Simulation summary

crystal; system; functional; remark; log10 of the relative uptake rate on Ru(0001) versus Si3N4 at 150 °C; log10 of the relative uptake rate on Ru(0001) versus Si3N4 at 250 °C; log10 of the relative uptake rate on Ru(0001) versus Si3N4 at 350 °C
bare Ru(0001) versus amorphous Si3N4 with 4.3 NH2 and 4.3 NH per nm²; "initial uptake of tetrakis(dimethylamido)titanium after the inhibitor acetic acid (100 Pa; a layer with a one-molecule gap in each cell wherever it stays), precursor at 10 Pa"; transition-state theory on rev-vdW-DF2//r2SCAN+rVV10 (no better than guessing on published processes); "this method missed its lab check on sticking probabilities; first steps on ideal surfaces, not a film's selectivity; one patch of a glass that a learned potential made; the slab has a lower form; this approach missed its lab check on selectivity; uptake on Ru(0001) is rough; uptake on Si3N4 is rough"; -9.8; -8.4; -7.5